Calculations on a neutral Sb atom on Si's site in H-saturated Si(001)-(2×1) surface (cell area 2.36 nm²) with rev-vdW-DF2//r2SCAN+rVV10 (remark: r2SCAN+rVV10 missed its lab check; a state is metallic, and so sensitive to the k-mesh) yield a layer-9-to-layer-6 segregation energy, negative for favourable segregation of 0 eV and a segregation energy from the ninth atomic layer to the top atomic layer, with that site's H gone to the gas as ½ H2 (negative if favourable) of -1.28 eV.